First-principles data

HSE gives a near-interface Si vacancy in a pseudomorphic Si0.5Ge0.5/Si(001) heterostructure (3.4 Å from interface 1 into the Si, bonded to 4 Si atoms) (remark: one site in one model) a total spin magnetic moment (q = 0) of 0.00 Bohr magnetons and a smallest Si-Si interatomic distance across the vacant site (charge state 0) of 2.95 angstrom.
scalar-relativistic r2SCAN predicts that the Sr + Rh system (two neutral atoms in free space) (in the lowest electronic state located) has an energy of the highest occupied orbital at an internuclear distance of 2.2 Å of -3.10 eV.
GGA-PBEsol gives randomly placed P atoms on Cu sites in Cu (Fm-3m) (12.0 per 100 lattice sites) a typical P–P nearest-neighbor distance of 3.01 angstrom, a typical nearest-neighbor distance from P to Cu of 2.37 angstrom and a typical Cu–Cu nearest-neighbor distance of 2.49 angstrom.
HSE06 + Boltzmann transport with a constant mean free path predicts that Zr6CuBi2 (P-62m) (geometry optimized at the r²SCAN level) (remark: the same calculation in r2SCAN missed its lab check; so anisotropic that a polycrystal's value can lie far from the mean) has an apparent carrier conc. n_Hall at 295 K (from magnitude of avg. RH) of 0.567 ×10²² cm⁻³ and a Hall mobility per nm of mean free path at 295 K of 5.71 cm²/Vs.
TASK gives oxygen vacancy near the a-SiO2/a-InGaZnO4 interface (0.3 Å from interface 1 in a-SiO2, coordinated by 1 In, 1 Si and 1 Zn) (remark: one site in one model; a nearby site is lower; a lower state of another sort isn't counted; not converged with the cell's size; the same calculation in HSE06 missed its lab check) an effective Hubbard correlation energy U of the defect at charge +1 of -0.68 eV.
ωB97M-V//r2SCAN+rVV10 predicts that the reaction Al* + 3 F* + SiH4(g) → Al vacancy + AlHF2(g) + SiH3F(g) at a top Al atom (originally bonded to 5 F) on amorphous-state AlF3 (lateral cell area of 1.39 nm²) (remark: r2SCAN+rVV10 missed its lab check on which materials etch; one site of one small amorphous model) has an energy of the overall reaction per atom removed of 4.61 eV.
transition-state theory on HSE06-D3(BJ)//r2SCAN+rVV10 predicts that MoO2Cl2 adsorbed on a full inhibitor layer of butylphosphonic acid (bound by BuPO3H2 + OH* → PC4H10O3* + H2O; 3.4 per nm²), less one molecule per cell, on amorphous MoO3 with 4.1 OH per nm² (a model of molybdenum's native oxide) (1.46 nm² cell) (remark: not checked against measurements; one patch of a glass that a learned potential made; the reference layer relaxed to a lower form; with estimated vibrations) has a log10 of the rate constant for non-dissociative desorption in s⁻¹ at 250 °C of 10.5 and a log10 of the rate constant for non-dissociative desorption in s⁻¹ at 400 °C of 12.2.
r²SCAN predicts that substitutional Nb on the Si sublattice paired with a single Si vacancy in niobium disilicide (NbSi2) (P6_222) (remark: not checked against measurements; a lower path may exist) has an activation volume of migration in the basal plane of 2.6 Å3, a ν* (Vineyard), ⊥ c of 6.8 THz and a modulus of the saddle-point imaginary phonon frequency for migration perpendicular to the c axis of 2.8 THz.
transition-state theory on optB88-vdW//r2SCAN+rVV10 predicts that the reaction N-H* + Ru(EtCp)2 → N-Ru(EtCp)* + EtCpH (Ru(EtCp)2 = bis(ethylcyclopentadienyl)ruthenium) at a full inhibitor layer of benzoic acid (bound by PhCOOH + NH2* → C7H5O2* + NH3; 4.3 per nm²), less one molecule per cell, on a-Si3N4 with 4.3 NH2/nm² and 4.3 NH/nm² (lateral cell area 1.16 nm², under 10 Pa of gas) (remark: not checked against measurements; from a constrained structure, not a true saddle; its edge-sharing tetrahedra may be unusually reactive; one patch of a glass that a learned potential made; the slab has a lower form; with estimated vibrations) has an Arrhenius activation energy of the reaction from the adsorbed state at 250 °C of 5.25 eV, a log10[k(250 °C)/s⁻¹] for the adsorbed precursor state reacting of -37.7 and a log10 γ (γ = reaction probability per collision) at 250 °C of -46.9.
r²SCAN predicts that Si-site Bi in α-quartz silica (spin-polarized, total moment 1 μB at charge state 0 and 0 μB at charge state -1) (remark: this method missed its lab check) has a (0/-1) defect level above the top of the valence band of 2.50 eV and a (0/-1) defect level below the bottom of the conduction band of 4.11 eV.
rev-vdW-DF2 gives NO* dissociation to N* and O* on the Ir(111) surface (remark: not checked against measurements) a ΔE_rxn (species adsorbed separately) of -1.04 eV.
rev-vdW-DF2 gives Al(iPr-amd) adsorbed on Al/Ni-terminated NiAl(110) (iPr-amd: N,N'-diisopropylacetamidinate) (remark: this method missed its lab check) a reaction energy to form it from solid aluminum and gaseous CH4, NH3 and H2 of 4.28 eV.
r²SCAN predicts that a Ga atom (bonded to 3 O; to 4 O without the defect; 2.47 Å from the defect) at an O vacancy (charge +2; the missing O was bonded to 1 Ga and 2 Zn; nearest metals Ga at 2.5 Å, Zn at 2.8 Å, Zn at 2.9 Å, In at 3.0 Å and Ga at 3.7 Å) in low-density a-InGaZnO4 (ρ = 4.75 g/cm³) (remark: such values missed their lab check; a learned potential made the glass) has a ⁷¹Ga C_Q of 56.6 MHz and a η (EFG) of 0.49.
r2SCAN+rVV10 predicts that a 3-layer stack of MoS2 in AbA CaC AcA stacking (sites lettered from the bottom, anions in capitals) (remark: not checked against measurements) has a mean on-site electrostatic potential of layer 2 with respect to that of layer 1 (layers labeled from the bottom) of 61.4 mV, a charge transfer (CT) in electrons from lower layer 1 to upper layer 2 of -1.78 ×10¹² cm⁻², a mean on-site electrostatic potential of layer 3 with respect to that of layer 2 (layers labeled from the bottom) of -7.4 mV and a charge transfer (CT) in electrons from lower layer 2 to upper layer 3 of 0.10 ×10¹² cm⁻².
r2SCAN+rVV10 predicts that the etch step (*Si)3SiCl + H2O(g) + H2O(g) → (*Si)3Si(OH) + HCl(g) + H2O(g) (H2O replacing Cl, with a second H2O as the proton's relay) on Si(111) with one Cl bonded to every outermost Si atom (lateral cell area of 1.15 nm²) has a bond length of the newly formed Si–O bond in the product state of 1.64 angstrom.
PBE0-D3(BJ)/SMD//B3LYP-D4 with no outer waters and a literature proton hydration energy predicts that the ionization of [Sb(C2H4NO2)(OH)2(H2O)] in water to its conjugate base [Sb(C2H4NO2)(OH)3]⁻ and H⁺ (ligand, in any protonation state: glycinate) (remark: the same calculation in ωB97M-V/SMD missed its lab check; the method's mean absolute error on like measurements is 4.1 log units) has a pKa (25 °C) of 10.3.